Within DFT (r2SCAN), an O atom (bonded to 2 In and 1 Ga; 3.49 Å from the defect) at an O vacancy holding two H (charge +2; as one H on metal and a hydroxyl; the missing O was bonded to 3 Ga; nearest metals Ga at 1.9 Å, Ga at 2.0 Å, Ga at 2.4 Å, In at 3.3 Å and Ga at 3.3 Å) in a-InGaO (In:Ga = 1:1) (remark: not checked against measurements; a learned potential made the glass; without the cell's charged background, about 0.2 eV higher per unit of positive charge; with the core hole its sign may differ) is found to have an initial-state oxygen 1s core-electron binding energy minus its mean value in the film without defects of -0.02 eV and an initial-state oxygen 1s core-electron binding energy minus that of the same atom without the defect of 0.30 eV. An O atom (bonded to 3 In and 1 Ga; 3.05 Å from the defect) at an O vacancy with one H 2.7 Å away (charge -1; as H on metal; the missing O was bonded to 1 In and 3 Zn; the metals nearest to the vacant site are In at 1.4 Å, Zn at 2.2 Å, Zn at 2.4 Å, Zn at 3.0 Å and In at 3.2 Å) in InGaZnO4 with an amorphous structure was studied in DFT (r2SCAN) (remark: not checked against measurements; a learned potential made the glass; metals trap two of the electrons, and in HSE06 such forms are almost never as stable as charge +1; includes a lasting rearrangement of the glass; without the cell's charged background, about 0.2 eV higher per unit of positive charge; with the core hole its sign may differ), where its initial-state oxygen 1s core-electron binding energy minus its mean value in the film without defects equals -0.22 eV and its initial-state oxygen 1s core-electron binding energy minus that of the same atom without the defect equals -0.01 eV. An O atom (bonded to 4 In; 4.00 Å from the defect) at an O vacancy with one H 2.4 Å away (charge -1; as H on metal; the missing O was bonded to 2 In and 2 Zn; the metals nearest to the vacant site are In at 1.8 Å, Zn at 2.2 Å, In at 2.4 Å, Zn at 2.4 Å and Zn at 3.5 Å) in a-InZnO (In:Zn = 1:2) was studied in DFT (r2SCAN) (remark: not checked against measurements; a learned potential made the glass; it may ionize in a larger cell; metals trap two of the electrons, and in HSE06 such forms are almost never as stable as charge +1; without the cell's charged background, about 0.2 eV higher per unit of positive charge; with the core hole its sign may differ), where its initial-state oxygen 1s core-electron binding energy minus its mean value in the film without defects equals -0.55 eV and its initial-state oxygen 1s core-electron binding energy minus that of the same atom without the defect equals -0.20 eV. An O atom (bonded to 3 In and 1 Ga; 3.69 Å from the defect) at interstitial H (charge -1; as H on metal; nearest metals In at 1.7 Å, In at 2.3 Å, Ga at 3.0 Å, In at 3.1 Å and Ga at 3.1 Å) in a-InGaO (In:Ga = 1:2) was studied in DFT (r2SCAN) (remark: not checked against measurements; a learned potential made the glass; usually not the lowest form at this charge; without the cell's charged background, about 0.2 eV higher per unit of positive charge; with the core hole its sign may differ), where its initial-state oxygen 1s core-electron binding energy minus its mean value in the film without defects equals 0.43 eV and its initial-state oxygen 1s core-electron binding energy minus that of the same atom without the defect equals -0.21 eV. An O atom (bonded to 1 In and 2 Ga; 3.75 Å from the defect) at interstitial H (charge -1; as H on metal; nearest metals Zn at 1.7 Å, Zn at 1.7 Å, Ga at 2.6 Å, Ga at 3.1 Å and In at 3.3 Å) in amorphous indium gallium zinc oxide with an atomic ratio of In:Ga:Zn = 1:4:1 was studied in DFT (r2SCAN) (remark: not checked against measurements; a learned potential made the glass; usually not the lowest form at this charge; without the cell's charged background, about 0.2 eV higher per unit of positive charge; with the core hole its sign may differ), where its initial-state oxygen 1s core-electron binding energy minus its mean value in the film without defects equals 0.13 eV and its initial-state oxygen 1s core-electron binding energy minus that of the same atom without the defect equals 0.03 eV. An O atom (bonded to 3 Ga; 3.92 Å from the defect) at an O vacancy (charge 0; the missing O was bonded to 3 Ga; nearest metals Ga at 2.1 Å, Ga at 2.1 Å, Ga at 2.3 Å, Ga at 3.0 Å and Ga at 3.2 Å) in amorphous Ga2O3 was studied in DFT (r2SCAN) (remark: not checked against measurements; a learned potential made the glass; with the core hole its sign may differ), where its initial-state oxygen 1s core-electron binding energy minus its mean value in the film without defects equals 0.60 eV and its initial-state oxygen 1s core-electron binding energy minus that of the same atom without the defect equals 0.50 eV. An O atom (bonded to 2 Ga and 1 Zn; 3.81 Å from the defect) at two interstitial H from a split H2 (charge 0; as one H on metal and a hydroxyl; the metals nearest to either H are Ga at 1.6 Å, Ga at 2.4 Å, Ga at 2.5 Å, Zn at 2.8 Å and Ga at 3.0 Å) in a-GaZnO (Ga:Zn = 5:1) was studied in DFT (r2SCAN) (remark: not checked against measurements; a learned potential made the glass; with the core hole its sign may differ), where its initial-state oxygen 1s core-electron binding energy minus its mean value in the film without defects equals 0.19 eV and its initial-state oxygen 1s core-electron binding energy minus that of the same atom without the defect equals 0.22 eV. An O atom (bonded to 3 In and 1 Zn; 2.59 Å from the defect) at an O vacancy with one H 2.0 Å away (charge -1; as H on metal; the missing O was bonded to 1 In, 1 Ga and 1 Zn; the metals nearest to the vacant site are Zn at 1.6 Å, Ga at 1.7 Å, In at 2.3 Å, Zn at 3.4 Å and In at 3.4 Å) in amorphous indium gallium zinc oxide with an atomic ratio of In:Ga:Zn = 5:1:6 was studied in DFT (r2SCAN) (remark: not checked against measurements; a learned potential made the glass; it may ionize in a larger cell; metals trap two of the electrons, and in HSE06 such forms are almost never as stable as charge +1; without the cell's charged background, about 0.2 eV higher per unit of positive charge; with the core hole its sign may differ), where its initial-state oxygen 1s core-electron binding energy minus its mean value in the film without defects equals 0.39 eV and its initial-state oxygen 1s core-electron binding energy minus that of the same atom without the defect equals -0.29 eV. Within DFT (r2SCAN), an O atom (bonded to 1 In and 2 Ga; 2.75 Å from the defect) at an O vacancy (charge 0; the missing O was bonded to 2 Ga and 2 Zn; nearest metals Zn at 1.5 Å, Ga at 1.5 Å, Zn at 2.3 Å, Ga at 2.3 Å and Ga at 3.5 Å) in amorphous indium gallium zinc oxide with an atomic ratio of In:Ga:Zn = 1:3:2 (remark: not checked against measurements; a learned potential made the glass; with the core hole its sign may differ) is found to have an initial-state oxygen 1s core-electron binding energy minus its mean value in the film without defects of -0.12 eV and an initial-state oxygen 1s core-electron binding energy minus that of the same atom without the defect of -0.24 eV. An O atom (bonded to 3 In; to 2 In and 1 Zn without the defect; 2.02 Å from the defect) at interstitial H (charge +1; as a hydroxyl; nearest metals In at 2.6 Å, Zn at 2.6 Å, In at 2.7 Å, In at 2.7 Å and In at 3.0 Å) in a-InZnO (In:Zn = 2:1) was studied in DFT (r2SCAN) (remark: not checked against measurements; a learned potential made the glass; includes a lasting rearrangement of the glass; without the cell's charged background, about 0.2 eV higher per unit of positive charge; with the core hole its sign may differ), where its initial-state oxygen 1s core-electron binding energy minus its mean value in the film without defects equals -0.35 eV and its initial-state oxygen 1s core-electron binding energy minus that of the same atom without the defect equals -0.16 eV. An O atom (bonded to 4 Zn; 2.61 Å from the defect) at an O vacancy with one H 2.6 Å away (charge +1; as H on metal; the missing O was bonded to 1 In and 3 Zn; the metals nearest to the vacant site are Zn at 2.4 Å, Zn at 2.6 Å, Zn at 2.7 Å, In at 2.9 Å and Zn at 3.1 Å) in a-InZnO (In:Zn = 1:5) was studied in DFT (r2SCAN) (remark: not checked against measurements; a learned potential made the glass; includes a lasting rearrangement of the glass; without the cell's charged background, about 0.2 eV higher per unit of positive charge; with the core hole its sign may differ), where its initial-state oxygen 1s core-electron binding energy minus its mean value in the film without defects equals 0.09 eV and its initial-state oxygen 1s core-electron binding energy minus that of the same atom without the defect equals 0.29 eV. An O atom (bonded to 1 Ga and 2 Zn; 3.34 Å from the defect) at an O vacancy (charge +2; the missing O was bonded to 1 Ga and 3 Zn; nearest metals Ga at 2.1 Å, Zn at 2.7 Å, Zn at 2.8 Å, Zn at 2.9 Å and Ga at 3.2 Å) in a-GaZnO (Ga:Zn = 1:1) was studied in DFT (r2SCAN) (remark: not checked against measurements; a learned potential made the glass; includes a lasting rearrangement of the glass; without the cell's charged background, about 0.2 eV higher per unit of positive charge; with the core hole its sign may differ), where its initial-state oxygen 1s core-electron binding energy minus its mean value in the film without defects equals -0.26 eV and its initial-state oxygen 1s core-electron binding energy minus that of the same atom without the defect equals 0.35 eV. An O atom (bonded to 2 In and 1 Ga; 3.08 Å from the defect) at an O vacancy (charge +2; the missing O was bonded to 2 In and 1 Ga; nearest metals Ga at 2.6 Å, In at 2.6 Å, In at 2.8 Å, In at 3.2 Å and In at 3.4 Å) in a-InGaO (In:Ga = 2:1) was studied in DFT (r2SCAN) (remark: not checked against measurements; a learned potential made the glass; includes a lasting rearrangement of the glass; without the cell's charged background, about 0.2 eV higher per unit of positive charge; with the core hole its sign may differ), where its initial-state oxygen 1s core-electron binding energy minus its mean value in the film without defects equals 0.01 eV and its initial-state oxygen 1s core-electron binding energy minus that of the same atom without the defect equals 0.36 eV. Within DFT (r2SCAN), an O atom (bonded to 2 In and 2 Zn; 3.05 Å from the defect) at an O vacancy (charge 0; the missing O was bonded to 3 In and 1 Zn; nearest metals Zn at 1.6 Å, In at 2.0 Å, In at 2.0 Å, In at 2.9 Å and In at 3.1 Å) in a-InZnO (In:Zn = 1:1) (remark: not checked against measurements; a learned potential made the glass; with the core hole its sign may differ) is found to have an initial-state oxygen 1s core-electron binding energy minus its mean value in the film without defects of 0.24 eV and an initial-state oxygen 1s core-electron binding energy minus that of the same atom without the defect of 0.15 eV. An O atom (bonded to 1 Ga and 3 Zn; 3.55 Å from the defect) at an O vacancy with one H 4.2 Å away (charge -1; as H on metal; the missing O was bonded to 2 In and 2 Ga; the metals nearest to the vacant site are In at 1.6 Å, Zn at 1.8 Å, Ga at 1.9 Å, Ga at 3.1 Å and Ga at 3.6 Å) in amorphous indium gallium zinc oxide with an atomic ratio of In:Ga:Zn = 2:3:1 was studied in DFT (r2SCAN) (remark: not checked against measurements; a learned potential made the glass; it may ionize in a larger cell; metals trap two of the electrons, and in HSE06 such forms are almost never as stable as charge +1; without the cell's charged background, about 0.2 eV higher per unit of positive charge; with the core hole its sign may differ), where its initial-state oxygen 1s core-electron binding energy minus its mean value in the film without defects equals 0.46 eV and its initial-state oxygen 1s core-electron binding energy minus that of the same atom without the defect equals 0.03 eV. Within DFT (r2SCAN), an O atom (bonded to 1 In, 1 Ga and 1 Zn; to 1 In, 2 Ga and 1 Zn without the defect; 2.37 Å from the defect) at an O vacancy (charge +2; the missing O was bonded to 2 In, 1 Ga and 1 Zn; nearest metals Zn at 2.2 Å, Ga at 2.3 Å, In at 2.5 Å, In at 2.5 Å and Ga at 3.2 Å) in amorphous indium gallium zinc oxide with an atomic ratio of In:Ga:Zn = 4:1:1 (remark: not checked against measurements; a learned potential made the glass; includes a lasting rearrangement of the glass; without the cell's charged background, about 0.2 eV higher per unit of positive charge; with the core hole its sign may differ) is found to have an initial-state oxygen 1s core-electron binding energy minus its mean value in the film without defects of 0.24 eV and an initial-state oxygen 1s core-electron binding energy minus that of the same atom without the defect of -0.28 eV. An O atom (bonded to 4 In; 3.26 Å from the defect) at interstitial H (charge +1; as a hydroxyl; nearest metals In at 2.6 Å, In at 2.6 Å, In at 2.6 Å, In at 2.7 Å and In at 2.8 Å) in In2O3 with an amorphous structure was studied in DFT (r2SCAN) (remark: not checked against measurements; a learned potential made the glass; without the cell's charged background, about 0.2 eV higher per unit of positive charge; with the core hole its sign may differ), where its initial-state oxygen 1s core-electron binding energy minus its mean value in the film without defects equals -0.09 eV and its initial-state oxygen 1s core-electron binding energy minus that of the same atom without the defect equals 0.14 eV. Within DFT (r2SCAN), an O atom (bonded to 3 In; 3.15 Å from the defect) at an O vacancy (charge 0; the missing O was bonded to 2 In and 2 Zn; nearest metals In at 1.6 Å, Zn at 1.9 Å, In at 2.2 Å, Zn at 2.7 Å and In at 3.8 Å) in a-InZnO (In:Zn = 5:1) (remark: not checked against measurements; a learned potential made the glass; it may ionize in a larger cell; with the core hole its sign may differ) is found to have an initial-state oxygen 1s core-electron binding energy minus its mean value in the film without defects of -0.26 eV and an initial-state oxygen 1s core-electron binding energy minus that of the same atom without the defect of 0.23 eV. An O atom (bonded to 2 In and 1 Ga; 2.44 Å from the defect) at interstitial H (charge +1; as a hydroxyl; nearest metals Zn at 2.4 Å, In at 2.6 Å, In at 2.7 Å, In at 2.8 Å and In at 3.4 Å) in amorphous indium gallium zinc oxide with an atomic ratio of In:Ga:Zn = 3:1:1 was studied in DFT (r2SCAN) (remark: not checked against measurements; a learned potential made the glass; without the cell's charged background, about 0.2 eV higher per unit of positive charge; with the core hole its sign may differ), where its initial-state oxygen 1s core-electron binding energy minus its mean value in the film without defects equals -0.20 eV and its initial-state oxygen 1s core-electron binding energy minus that of the same atom without the defect equals 0.06 eV. Within DFT (r2SCAN), an O atom (bonded to 1 In and 2 Ga; to 2 In and 2 Ga without the defect; 3.29 Å from the defect) at interstitial H (charge -1; as a hydroxyl; nearest metals Ga at 2.3 Å, Ga at 2.7 Å, Ga at 2.7 Å, Ga at 2.7 Å and In at 2.8 Å) in a-InGaO (In:Ga = 1:5) (remark: not checked against measurements; a learned potential made the glass; metals trap two of the electrons, and in HSE06 such forms are almost never as stable as charge +1; includes a lasting rearrangement of the glass; without the cell's charged background, about 0.2 eV higher per unit of positive charge; with the core hole its sign may differ) is found to have an initial-state oxygen 1s core-electron binding energy minus its mean value in the film without defects of -0.67 eV and an initial-state oxygen 1s core-electron binding energy minus that of the same atom without the defect of -0.38 eV. An O atom (bonded to 3 In; 3.12 Å from the defect) at an O vacancy (charge 0; the missing O was bonded to 2 In and 1 Ga; nearest metals Ga at 1.5 Å, In at 1.7 Å, In at 2.2 Å, Ga at 3.3 Å and Ga at 3.5 Å) in amorphous indium gallium zinc oxide with an atomic ratio of In:Ga:Zn = 1:1:2 was studied in DFT (r2SCAN) (remark: not checked against measurements; a learned potential made the glass; with the core hole its sign may differ), where its initial-state oxygen 1s core-electron binding energy minus its mean value in the film without defects equals 0.05 eV and its initial-state oxygen 1s core-electron binding energy minus that of the same atom without the defect equals 0.16 eV. An O atom (bonded to 3 In and 1 Ga; 3.16 Å from the defect) at interstitial H (charge -1; as H on metal; nearest metals In at 1.8 Å, In at 1.9 Å, Zn at 2.7 Å, Zn at 3.0 Å and In at 3.2 Å) in amorphous indium gallium zinc oxide with an atomic ratio of In:Ga:Zn = 2:1:1 was studied in DFT (r2SCAN) (remark: not checked against measurements; a learned potential made the glass; usually not the lowest form at this charge; without the cell's charged background, about 0.2 eV higher per unit of positive charge; with the core hole its sign may differ), where its initial-state oxygen 1s core-electron binding energy minus its mean value in the film without defects equals -0.36 eV and its initial-state oxygen 1s core-electron binding energy minus that of the same atom without the defect equals 0.27 eV. An O atom (bonded to 1 Ga and 3 Zn; 3.87 Å from the defect) at an O vacancy (charge +2; the missing O was bonded to 1 Ga and 2 Zn; nearest metals Zn at 2.3 Å, Zn at 2.6 Å, Ga at 2.9 Å, Zn at 3.1 Å and Zn at 3.1 Å) in a-GaZnO (Ga:Zn = 1:2) was studied in DFT (r2SCAN) (remark: not checked against measurements; a learned potential made the glass; without the cell's charged background, about 0.2 eV higher per unit of positive charge; with the core hole its sign may differ), where its initial-state oxygen 1s core-electron binding energy minus its mean value in the film without defects equals 0.44 eV and its initial-state oxygen 1s core-electron binding energy minus that of the same atom without the defect equals -0.10 eV. Within DFT (r2SCAN), an O atom (bonded to 2 Ga and 1 Zn; 3.41 Å from the defect) at interstitial H (charge -1; as a hydroxyl; nearest metals Zn at 2.3 Å, Ga at 2.5 Å, Ga at 3.1 Å, Zn at 3.4 Å and Ga at 3.4 Å) in a-GaZnO (Ga:Zn = 2:1) (remark: not checked against measurements; a learned potential made the glass; metals trap two of the electrons; without the cell's charged background, about 0.2 eV higher per unit of positive charge; with the core hole its sign may differ) is found to have an initial-state oxygen 1s core-electron binding energy minus its mean value in the film without defects of -0.44 eV and an initial-state oxygen 1s core-electron binding energy minus that of the same atom without the defect of -0.27 eV. Within DFT (r2SCAN), an O atom (bonded to 2 In and 2 Ga; 3.93 Å from the defect) at an O vacancy (charge 0; the missing O was bonded to 4 In; nearest metals In at 1.8 Å, In at 2.0 Å, In at 2.4 Å, In at 2.6 Å and In at 3.3 Å) in a-InGaO (In:Ga = 3:1) (remark: not checked against measurements; a learned potential made the glass; it may ionize in a larger cell; with the core hole its sign may differ) is found to have an initial-state oxygen 1s core-electron binding energy minus its mean value in the film without defects of 0.60 eV and an initial-state oxygen 1s core-electron binding energy minus that of the same atom without the defect of 0.07 eV. Within DFT (r2SCAN), an O atom (bonded to 1 In and 3 Zn; 2.63 Å from the defect) at an O vacancy holding two H (charge 0; as two H on metals; the missing O was bonded to 3 In and 1 Zn; nearest metals In at 2.0 Å, In at 2.1 Å, Zn at 2.5 Å, In at 2.6 Å and Zn at 3.2 Å) in amorphous indium gallium zinc oxide with an atomic ratio of In:Ga:Zn = 2:1:3 (remark: not checked against measurements; a learned potential made the glass; with the core hole its sign may differ) is found to have an initial-state oxygen 1s core-electron binding energy minus its mean value in the film without defects of 0.45 eV and an initial-state oxygen 1s core-electron binding energy minus that of the same atom without the defect of -0.03 eV. An O atom (bonded to 1 Ga and 3 Zn; 3.49 Å from the defect) at interstitial H (charge -1; as a hydroxyl; nearest metals Ga at 2.3 Å, Zn at 2.5 Å, In at 2.6 Å, In at 2.8 Å and Zn at 2.8 Å) in amorphous indium gallium zinc oxide with an atomic ratio of In:Ga:Zn = 3:1:2 was studied in DFT (r2SCAN) (remark: not checked against measurements; a learned potential made the glass; it may ionize in a larger cell; metals trap two of the electrons, and in HSE06 such forms are almost never as stable as charge +1; without the cell's charged background, about 0.2 eV higher per unit of positive charge; with the core hole its sign may differ), where its initial-state oxygen 1s core-electron binding energy minus its mean value in the film without defects equals 0.53 eV and its initial-state oxygen 1s core-electron binding energy minus that of the same atom without the defect equals 0.09 eV. An O atom (bonded to 4 Zn; 3.07 Å from the defect) at an O vacancy holding two H (charge 0; as two H on metals; the missing O was bonded to 4 Zn; nearest metals Zn at 1.7 Å, Zn at 2.0 Å, Zn at 2.5 Å, Zn at 3.1 Å and Zn at 3.4 Å) in a-InZnO (In:Zn = 1:3) was studied in DFT (r2SCAN) (remark: not checked against measurements; a learned potential made the glass; includes a lasting rearrangement of the glass; with the core hole its sign may differ), where its initial-state oxygen 1s core-electron binding energy minus its mean value in the film without defects equals 0.64 eV and its initial-state oxygen 1s core-electron binding energy minus that of the same atom without the defect equals 0.46 eV. An O atom (bonded to 1 In, 1 Ga and 2 Zn; 3.04 Å from the defect) at an O vacancy holding one H (charge +1; as H on metal; the missing O was bonded to 2 In and 1 Ga; nearest metals In at 2.0 Å, Ga at 2.0 Å, In at 2.1 Å, Ga at 3.2 Å and Zn at 3.6 Å) in amorphous indium gallium zinc oxide with an atomic ratio of In:Ga:Zn = 2:1:2 was studied in DFT (r2SCAN) (remark: not checked against measurements; a learned potential made the glass; includes a lasting rearrangement of the glass; without the cell's charged background, about 0.2 eV higher per unit of positive charge; with the core hole its sign may differ), where its initial-state oxygen 1s core-electron binding energy minus its mean value in the film without defects equals -0.03 eV and its initial-state oxygen 1s core-electron binding energy minus that of the same atom without the defect equals 0.01 eV. Within DFT (r2SCAN), an O atom (bonded to 2 In, 1 Ga and 1 Zn; to 3 In and 1 Ga without the defect; 2.18 Å from the defect) at an O vacancy (charge 0; the missing O was bonded to 2 Ga and 1 Zn; nearest metals Ga at 1.5 Å, Ga at 1.7 Å, Zn at 2.1 Å, Ga at 3.2 Å and In at 3.5 Å) in amorphous In-Ga-Zn oxide (In:Ga:Zn = 10:1:1) (remark: not checked against measurements; a learned potential made the glass; it may ionize in a larger cell; with the core hole its sign may differ) is found to have an initial-state oxygen 1s core-electron binding energy minus its mean value in the film without defects of 0.40 eV and an initial-state oxygen 1s core-electron binding energy minus that of the same atom without the defect of 0.18 eV. Within DFT (r2SCAN), an O atom (bonded to 4 In; 3.20 Å from the defect) at an O vacancy holding two H (charge +2; as one H on metal and a hydroxyl; the missing O was bonded to 2 In and 1 Ga; nearest metals In at 2.0 Å, In at 2.1 Å, Ga at 2.8 Å, Ga at 3.0 Å and Ga at 3.4 Å) in amorphous indium gallium zinc oxide with an atomic ratio of In:Ga:Zn = 3:2:1 (remark: not checked against measurements; a learned potential made the glass; without the cell's charged background, about 0.2 eV higher per unit of positive charge; with the core hole its sign may differ) is found to have an initial-state oxygen 1s core-electron binding energy minus its mean value in the film without defects of 0.10 eV and an initial-state oxygen 1s core-electron binding energy minus that of the same atom without the defect of 0.11 eV. An O atom (bonded to 1 In and 2 Ga; 3.78 Å from the defect) at interstitial H (charge -1; as a hydroxyl; nearest metals Ga at 2.5 Å, In at 2.7 Å, In at 3.0 Å, Ga at 3.1 Å and Zn at 3.1 Å) in amorphous indium gallium zinc oxide with an atomic ratio of In:Ga:Zn = 1:2:1 was studied in DFT (r2SCAN) (remark: not checked against measurements; a learned potential made the glass; it may ionize in a larger cell; metals trap two of the electrons, and in HSE06 such forms are almost never as stable as charge +1; without the cell's charged background, about 0.2 eV higher per unit of positive charge; with the core hole its sign may differ), where its initial-state oxygen 1s core-electron binding energy minus its mean value in the film without defects equals 0.15 eV and its initial-state oxygen 1s core-electron binding energy minus that of the same atom without the defect equals 0.19 eV.